compound & case & method & remark & result \\
\hline
a-Nb₂O₅ & Cl in an interstitial position & HSE06 hybrid DFT & this method failed its lab check; a learned potential made the glass & site-to-site standard deviation of the ε(+1/0) transition level relative to the valence band maximum 0.40 eV; site-to-site standard deviation of the ε(0/-1) transition level relative to the valence band maximum 0.31 eV; site-to-site standard deviation of the ε(+1/-1) transition level relative to the valence band maximum 0.28 eV \\
amorphous germanium-arsenic-antimony-selenium (17 at.% Ge, 18 at.% As, 9 at.% Sb and 56 at.% Se) & - & r2SCAN meta-GGA & a learned potential made the glass & static relative permittivity 12.306 \\